DFT results

Sr$_{2}$VO$_{4}$Cl (space group #57) by r²SCAN → gap slope with pressure -11.2 meV/GPa, calculated gap slope with log volume 0.61 eV, calculated least direct gap slope with log volume 0.61 eV, hydrostatic bulk modulus 54.8 GPa
BaCaAg$_{2}$P$_{2}$ (space group #164) by r²SCAN → gap slope with pressure -10.8 meV/GPa, calculated gap slope with log volume 0.64 eV, calculated least direct gap slope with log volume -3.40 eV, hydrostatic bulk modulus 59.0 GPa
La$_{3}$Y$_{2}$Ga$_{3}$O$_{12}$ (space group #230) by r²SCAN → gap slope with pressure 23.8 meV/GPa, calculated gap slope with log volume -3.35 eV, calculated least direct gap slope with log volume -3.35 eV, hydrostatic bulk modulus 141 GPa
C$_{2}$H$_{6}$O$_{6}$S$_{2}$Zn (space group #9) by r2SCAN+rVV10 → gap slope with pressure 15.8 meV/GPa, calculated gap slope with log volume -0.28 eV, calculated least direct gap slope with log volume -0.31 eV, hydrostatic bulk modulus 18.0 GPa
tetragonal Ca4AsNSe (space group No. 107) by r²SCAN → gap slope with pressure -36.2 meV/GPa, calculated gap slope with log volume 2.11 eV, calculated least direct gap slope with log volume 1.94 eV, hydrostatic bulk modulus 58.2 GPa
Ba$_{8}$Sr$_{3}$CaW$_{4}$O$_{24}$ (space group #2) by r²SCAN → gap slope with pressure 12.4 meV/GPa, calculated gap slope with log volume -1.41 eV, hydrostatic bulk modulus 113 GPa
YAsSe$_{4}$ (space group #2) by r2SCAN+rVV10 → gap slope with pressure -129 meV/GPa, calculated gap slope with log volume 2.40 eV, calculated least direct gap slope with log volume 2.52 eV, hydrostatic bulk modulus 18.6 GPa
Nb$_{2}$O$_{2}$(SO$_{4}$)$_{3}$ (space group #33) by r²SCAN → gap slope with pressure 41.6 meV/GPa, calculated gap slope with log volume -1.50 eV, calculated least direct gap slope with log volume -1.57 eV, hydrostatic bulk modulus 36.0 GPa
RbTl5Br6 (space group C2/m) by r2SCAN+rVV10 → gap slope with pressure -152 meV/GPa, calculated gap slope with log volume 3.18 eV, calculated least direct gap slope with log volume 3.13 eV, hydrostatic bulk modulus 20.9 GPa
BaIn2O4 (space group P21/c) by r²SCAN → gap slope with pressure 26.6 meV/GPa, calculated gap slope with log volume -3.31 eV, calculated least direct gap slope with log volume -3.31 eV, hydrostatic bulk modulus 124 GPa
monoclinic RuScSr2O6 (space group No. 12) by r²SCAN → gap slope with pressure -7.2 meV/GPa, calculated gap slope with log volume 1.18 eV, calculated least direct gap slope with log volume 0.75 eV, log moment slope with log volume 0.15, hydrostatic bulk modulus 165 GPa
PtSiS (space group P213) by r²SCAN → gap slope with pressure 14.5 meV/GPa, calculated gap slope with log volume -2.31 eV, calculated least direct gap slope with log volume -1.90 eV, hydrostatic bulk modulus 159 GPa
Li$_{2}$SnTeO$_{6}$ (space group #34) by r²SCAN → gap slope with pressure 57.3 meV/GPa, calculated gap slope with log volume -6.07 eV, calculated least direct gap slope with log volume -6.07 eV, hydrostatic bulk modulus 106 GPa
LaCu4Ga (space group F-43m) by r²SCAN → gap slope with pressure -12.6 meV/GPa, calculated gap slope with log volume 1.31 eV, calculated least direct gap slope with log volume -0.87 eV, hydrostatic bulk modulus 104 GPa
BaCuP (space group #187) by r²SCAN → gap slope with pressure -7.6 meV/GPa, calculated gap slope with log volume 0.48 eV, calculated least direct gap slope with log volume -0.19 eV, hydrostatic bulk modulus 63.4 GPa
CsRb$_{2}$TlBr$_{4}$ (space group #10) by r2SCAN+rVV10 → gap slope with pressure -14.6 meV/GPa, calculated gap slope with log volume 0.24 eV, calculated least direct gap slope with log volume 0.16 eV, hydrostatic bulk modulus 16.6 GPa
In$_{3}$AsS$_{3}$ (space group #8) by r2SCAN+rVV10 → gap slope with pressure 89.4 meV/GPa, calculated gap slope with log volume -2.76 eV, calculated least direct gap slope with log volume -1.94 eV, hydrostatic bulk modulus 30.9 GPa
BaSb (space group #187) by r2SCAN+rVV10 → gap slope with pressure 7.2 meV/GPa, calculated gap slope with log volume -0.22 eV, hydrostatic bulk modulus 30.0 GPa
Ba2Sc2O5 (space group Ima2) by r²SCAN → gap slope with pressure -8.3 meV/GPa, calculated gap slope with log volume 0.89 eV, calculated least direct gap slope with log volume 0.89 eV, hydrostatic bulk modulus 108 GPa
HfTiFe$_{2}$Co$_{2}$Al$_{2}$ (space group #115) by r²SCAN → gap slope with pressure 3.3 meV/GPa, calculated gap slope with log volume -0.66 eV, calculated least direct gap slope with log volume -0.67 eV, hydrostatic bulk modulus 199 GPa
SrCaTe$_{4}$ (space group #125) by r2SCAN+rVV10 → gap slope with pressure -20.4 meV/GPa, calculated gap slope with log volume 0.78 eV, calculated least direct gap slope with log volume 1.79 eV, hydrostatic bulk modulus 38.3 GPa
Sr$_{4}$HfO$_{6}$ (space group #167) by r²SCAN → gap slope with pressure 7.8 meV/GPa, calculated gap slope with log volume -0.74 eV, hydrostatic bulk modulus 95.3 GPa
KMo2O2(PO4)(P2O7) (space group C2/c) by r2SCAN+U → gap slope with pressure 31.6 meV/GPa, calculated gap slope with log volume -1.01 eV, calculated least direct gap slope with log volume -1.02 eV, log moment slope with log volume 0.09, hydrostatic bulk modulus 31.8 GPa
Rb$_{2}$CrCl$_{5}$·H$_{2}$O (space group #62) by r2SCAN+U → gap slope with pressure -117 meV/GPa, calculated gap slope with log volume 1.45 eV, calculated least direct gap slope with log volume 0.96 eV, log moment slope with log volume 0.04, hydrostatic bulk modulus 12.4 GPa